First-principles data

- Hf3Sn (P6_3/mmc): SCAN density of states within about 0.2 eV of the Fermi level 0.738 states/eV per atom
- TiVMo2O6 (R3), under biaxial strain of +2.4% in the (0001) plane: r2SCAN+D3(BJ)-ATM (remark: doubtful: the cells may be in different spin or electronic states, so their differences needn't come from the stated change) density of states within about 0.2 eV of the Fermi level 0.334 states/eV per atom, spin polarisation near the Fermi level 69.65 %, largest spin moment on one atom 1.486 μB, energy relative to the unstrained cell 50.70 meV/atom, mean in-plane stress, positive in tension 1.292 GPa
- AuCu (Pmmn): AM05 (remark: doubtful: it relaxed to a cell whose proportions differ from the given one's by over 8%) density of states within about 0.2 eV of the Fermi level 0.267 states/eV per atom, mean Fermi velocity 9.907 10⁵ m/s
- TaNi2 (P6/mmm), on the lattice of MoNi2: rMS-RPBEl density of states within about 0.2 eV of the Fermi level 1.112 states/eV per atom, mean Fermi velocity 3.832 10⁵ m/s, largest spin moment on one atom 0.000 μB
- Ti2C (P4_2/mnm): r2SCAN density of states within about 0.2 eV of the Fermi level 0.610 states/eV per atom, Drude plasma energy (mean over directions) 3.937 eV, Drude plasma energy (in the basal plane) 3.664 eV, Drude plasma energy (along c) 4.431 eV, resistivity times mean free path, ρλ (mean over directions) 11.39 10⁻¹⁶ Ω m², resistivity times mean free path, ρλ (in the basal plane) 13.32 10⁻¹⁶ Ω m²
- Ba2PdCuSb2 (P-6m2): HSE06 density of states within about 0.2 eV of the Fermi level 0.217 states/eV per atom, shear modulus (Hill average) 25.43 GPa, Young's modulus (Hill average) 65.22 GPa, elastic constant C11 95.58 GPa, elastic constant C12 51.45 GPa, elastic constant C13 23.63 GPa
- Ca2CuZn3 (R-3m): SG4 density of states within about 0.2 eV of the Fermi level 0.541 states/eV per atom
- MgHf3C (Pm-3m): TM density of states within about 0.2 eV of the Fermi level 0.423 states/eV per atom
- Ti4MoCu3 (P4/mmm): HSE06 density of states within about 0.2 eV of the Fermi level 0.593 states/eV per atom, spin polarisation near the Fermi level 3.90 %, largest spin moment on one atom 0.879 μB
- Zr2HfIn3 (P4/mmm): r2SCAN+SOC density of states within about 0.2 eV of the Fermi level 0.558 states/eV per atom
- Sc2NiP (Amm2): AM05 density of states within about 0.2 eV of the Fermi level 0.764 states/eV per atom, mean Fermi velocity 2.360 10⁵ m/s
- NiP2 (Pnnm), cell parameters taken from NiAs2: HSE06 density of states within about 0.2 eV of the Fermi level 0.257 states/eV per atom